Computed values

Compound & Symmetry & Case & Theory & Result \\
\hline
Sr$_4$Mg$_3$Zn$_2$ & C2/m & - & GGA-PBEsol & θ$_D$ from elastic constants 191.0 K \\
ordered Mg$_{0.75}$Zn$_{0.25}$O & Cm & (010) surface, slab thickness = 8.2 Å & MACE-MPA-0 (machine-learned potential) & γ$_{surf}$ 1.25 J/m2 \\
Ca$_3$Mg$_2$Au$_3$ & P-31m & neutral Ca monovacancy, cell size N$_{atoms}$ = 48 & HSE & DOS within ~0.4 eV of E$_F$ 0.431 states/eV per atom \\
HfTa$_3$N$_6$ & P2$_1$/m & - & HSE & DOS within ~0.4 eV of E$_F$ 0.174 states/eV per atom \\